The (010) facet of AuBa$_2$Cu (Amm2) (4.5 Å thick) was studied in AM05, where its work function Φ equals 0.93 eV.